Computed values

TASK run on CdZn2S3 (Cm, No. 8), In on the Cd site (In(Cd)) (site 2 of 2), substituted fraction x = 1/6 finished: maximum spin magnetic moment on a single atom = 0.232 μ_B
r²SCAN+rVV10 run on CsFeGaF6(11-20) slab (P312, No. 149), 8.1 Å thick layer finished: maximum spin magnetic moment on a single atom = 3.578 μ_B
r²SCAN run on VMnAl2(110) slab (F-43m, No. 216), 8.3 Å thick layer (remark: doubtful) finished: maximum spin magnetic moment on a single atom = 3.383 μ_B
revTPSS run on Cs2KMoBr3Cl3 (Fmm2, No. 42) finished: maximum spin magnetic moment on a single atom = 1.232 μ_B
HISS run on Sr2CuP2O8(001) slab (C2/m, No. 12), 6.3 Å thick layer (remark: not the ground state) finished: maximum spin magnetic moment on a single atom = 0.795 μ_B
HSE06 run on La2CrFeB8 (Amm2) finished: maximum spin magnetic moment on a single atom = 2.465 μ_B
HLE17 run on TbH2O2Cl(010) slab (P21/m, No. 11), 3.6 Å thick layer (remark: not the ground state) finished: maximum spin magnetic moment on a single atom = 5.615 μ_B
HSE06+D3(BJ) run on TiBr2I (Ama2, No. 40) finished: maximum spin magnetic moment on a single atom = 0.215 μ_B
r²SCAN run on CdNiF4 (Cmmm, No. 65) finished: maximum spin magnetic moment on a single atom = 1.760 μ_B
MGGAC run on GdNbO4 (C2/c) finished: maximum spin magnetic moment on a single atom = 6.789 μ_B
PBEsol run on Fe2P2O7 (C2/m, No. 12) finished: maximum spin magnetic moment on a single atom = 3.602 μ_B
r²SCAN+rVV10 run on CoCuF6 (C2/m, No. 12) finished: maximum spin magnetic moment on a single atom = 3.226 μ_B
r²SCAN run on wolframite-type ScNbO4 (P2/c), Mo substituting for Nb, 1 in 4 (remark: doubtful) finished: maximum spin magnetic moment on a single atom = 0.534 μ_B
WC run on ZnReF6 (R-3, No. 148) finished: maximum spin magnetic moment on a single atom = 2.131 μ_B
HSEsol run on WV3Se8 (Cm, No. 8), two-dimensional structure, 2 monolayers finished: maximum spin magnetic moment on a single atom = 1.382 μ_B
r²SCAN run on Ca4FeO5(100) slab (I4/m, No. 87), 14.7 Å thick layer finished: maximum spin magnetic moment on a single atom = 3.503 μ_B
PBEsol run on Cs3SO4F (P-43m, No. 215), neutral O self-interstitial (O(i)), supercell size: 36 atoms (remark: doubtful: differences from other cells or methods may come from unequal k-meshes, smearings or other settings) finished: maximum spin magnetic moment on a single atom = 1.446 μ_B
HSE06 run on scheelite-type ErVO4(001) slab, 8.3 Å thick layer finished: maximum spin magnetic moment on a single atom = 2.959 μ_B
SCAN run on Cs4RhO4 (C2/m, No. 12) finished: maximum spin magnetic moment on a single atom = 1.618 μ_B, median optical excitation energy = 6.154 eV
r²SCAN run on LiNiSO4F (P-1) finished: maximum spin magnetic moment on a single atom = 1.731 μ_B
r²SCAN+D4 run on GaAl5P4As2 (P3m1, No. 156), neutral P-site vacancy (V(P)) (site 4 of 4), supercell size: 36 atoms finished: maximum spin magnetic moment on a single atom = 0.105 μ_B
r²SCAN run on Cs2PdH2 (Pnnm), neutral H vacancy, 30-atom cell (remark: doubtful: the result may have an error that comes from the set-up or the analysis) finished: maximum spin magnetic moment on a single atom = 0.041 μ_B
r²SCAN run on CoNi5(110) slab (P4/mmm, No. 123), 5.2 Å thick layer finished: maximum spin magnetic moment on a single atom = 2.105 μ_B
WC run on Li35CoO36 (R-3m) finished: maximum spin magnetic moment on a single atom = 1.870 μ_B
HSE06+D3(BJ) run on TaWV2Se8 (Imm2, No. 44) finished: maximum spin magnetic moment on a single atom = 1.298 μ_B
mTASK run on AgCuF6 (R-3, No. 148) finished: maximum spin magnetic moment on a single atom = 1.015 μ_B
r²SCAN run on BaMnAs2O8 (C2/m, No. 12) (remark: not the ground state) finished: maximum spin magnetic moment on a single atom = 2.595 μ_B
PBEsol run on NiF2 (Cmmm, No. 65) (remark: doubtful: it relaxed to a cell whose proportions differ from the given one's by over 8%) finished: maximum spin magnetic moment on a single atom = 1.584 μ_B; vs measured: NiF2 (tetragonal, P42/mnm): ordered moment 2 μB (for Ni, 23 K)
HSE06 run on Sr3Co2O4Cl2 (I4/mmm), (101) surface, 11.4 Å film (remark: doubtful: the run may have ended in a false, metastable or unconverged electronic or spin state) finished: maximum spin magnetic moment on a single atom = 2.583 μ_B
HSE06+D3(BJ) run on ErSeI (Pmmn, No. 59), two-dimensional structure, 2 monolayers (remark: not the ground state) finished: maximum spin magnetic moment on a single atom = 2.998 μ_B
PBEsol run on Ba2OsInO6 (Fm-3m, No. 225) (remark: not the ground state) finished: maximum spin magnetic moment on a single atom = 1.485 μ_B
vdW-DF-cx+U run on H2CuSeO5 (P-1) finished: maximum spin magnetic moment on a single atom = 0.746 μ_B